compound	symmetry	method	result
Eu2(AsO4)(CO3)	No. 2	r²SCAN	saturation magnetization 1.07 T; spin polarization ratio at the Fermi level 100 %
Y-Ag-Al compound Y3Ag2Al4	No. 12	r²SCAN	interband ε2 at 3 eV 12; interband ε2 at 5 eV 7.6
Y-Mg-Cu compound Y2MgCu2	No. 15	r²SCAN	real part of the dielectric function at 633 nm -13; imaginary permittivity ε″ at 633 nm 12
Pd-Cu-Ga compound PdCuGa6	No. 12	r²SCAN	formation energy -0.15 eV atom⁻¹